With rev-vdW-DF2, we obtain for Si(CH3)(OH) on W(110) a nearest surface W distance from adsorbate Si of 2.52 Å, a nearest surface W distance from adsorbate O of 2.22 Å, a d(C–H) in the adsorbate of 1.10 Å, a d(C–Si) in the adsorbate of 1.88 Å, a d(Si–O) in the adsorbate of 1.82 Å and a d(O–H) in the adsorbate of 0.98 Å.